First-principles data

optB88-vdW predicts that Rh5ZrSc4(110) surface (No. 123) (4.5 Å film) has a work function of 4.0 eV.

PET-OMat-S (machine-learned potential) gives CuPt5(110) surface (No. 123) (5.8 Å film) a surface energy of 1.9 J/m2.

HSE06 gives ordered MoSi0.5Ge1.5(010) surface (No. 8) (4.9 Å film) a work function of 4.8 eV.

WC predicts that ordered Cd0.4Hg0.2Mg0.4S0.8Se0.2 (No. 44) (remark: doubtful: it includes the strain energy of another functional's geometry) has a formation energy of -0.8 eV/atom.

SCAN+rVV10 gives a neutral In vacancy in a sheet of InSiTe3 (30-atom cell) (remark: doubtful) a work function of 5.6 eV.

PET-OMat-S (machine-learned potential) predicts that ZrNi2Ge2(100) surface (No. 139) (5.7 Å film) has a surface energy of 1.7 J/m2.

r2SCAN gives Co3Ge2(10-11) surface (No. 166) (16.6 Å film) a calculated band gap of 0.0 eV.

r²SCAN+rVV10 gives the (100) surface of Ti2RuB2 (P4/mbm) (5.8 Å film) a surface energy of 4.0 J/m2.

HSE06 predicts that a (0001) film of Sn3Cu2 (about 13 Å thick) has a density of states within about 0.2 eV of the Fermi level of 0.428 states/eV per atom.

PBEsol+DMFT gives hafnium incorporated on the tantalum sublattice in Pd6VTa (No. 123) (1 in 4) a largest lasting moment of a d shell in the paramagnet of 2.611 μB and a largest instantaneous moment of a d shell of 2.929 μB.

HSE06 predicts that MgTe2(010) surface (No. 58) (10.6 Å film) has a mean distance to the nearest neighbour of 2.788 Å, a distance between the film's outermost nuclei of 8.916 Å and a shortest distance between two atoms of 2.732 Å.

HSE06 gives BiAuPd4Mg2 (No. 166) a density of states within about 0.4 eV of the Fermi level of 0.299 states/eV per atom.

r²SCAN+D3(BJ) predicts that a neutral native lanthanum interstitial in Rh4ScLa2P3 (No. 115) (30-atom cell, from the pure elements) has a formation energy of 4.8 eV.

MS0 gives Al2In3Ti3(10-10) surface (No. 189) (12.8 Å film) a work function of 3.9 eV.

PBEsol gives ordered CdS0.2Te0.8(11-20) surface (No. 160) (9.0 Å film) a surface energy of 0.2 J/m2.

PET-OMat-S (machine-learned potential) gives Bi3Pd2Zr4Sb3 (No. 42) a bulk modulus of 91 GPa.